Task: estimate the PBE result for EuIr2B2 (Fddd, No. 70).
Answer: bulk modulus B0 177 GPa

Q: What does optB86b-vdW give for PtTeI8 (P2, No. 3)?
A: The magnetization M is 0.00 μB/atom.

Task: estimate the PBE result for ScFePd2 (I4/mmm).
Answer: formation energy -0.43 eV per atom

Task: estimate the r2SCAN result for Sc2Mg3Ni4Al7 (Cm).
Answer: volumetric mass density 3.80 g cm⁻³, signed distance to the hull of all other phases (positive above) 67 meV per atom, atomization energy per atom 4.04 eV per atom and DOS at EF 0.43 per eV per atom

Task: estimate the a study of an altermagnet's splitting in HSE06 (with r2SCAN+U's k-mesh correction) result for CoMnF6 (C2/c, No. 15).
Answer: mean altermagnetic spin-splitting energy calculated with the HSE06 hybrid functional 0.152 eV

Task: estimate the optB86b-vdW result for KAgS (P63/mmc).
Answer: volumetric mass density 4.05 g cm⁻³

Q: What does r2SCAN+U give for Be2MnO3 (Aea2, No. 41)?
A: The volumetric mass density is 3.85 g cm⁻³ and the signed distance to the hull of all other phases (positive above) is 92 meV per atom.

Task: estimate the r2SCAN+rVV10 result for LiCd2FeTe4 (Pm, No. 6).
Answer: max. atomic moment 3.54 μB, μ0M 0.00 T and energy gain of the FM state over the most stable alternative spin configuration -189 meV per magnetic atom

Q: What does r2SCAN give for Zr6RuSb2 (P-62m)?
A: The formation energy is -0.66 eV per atom.

Task: estimate the r2SCAN result for hR3-calcium disilicide.
Answer: magnetization M 0.00 μB/atom

Task: estimate the r2SCAN result for VMo2C2 (Pbcn, No. 60).
Answer: shear modulus 158 GPa and Young modulus 400 GPa

Task: estimate the r2SCAN result for U2NiSi3 (P6/mmm, No. 191).
Answer: max. atomic moment 2.32 μB, μ0M 0.00 T, absolute DOS spin polarization at EF 0.0 % and energy gain of the FM state over the most stable alternative spin configuration -24 meV per magnetic atom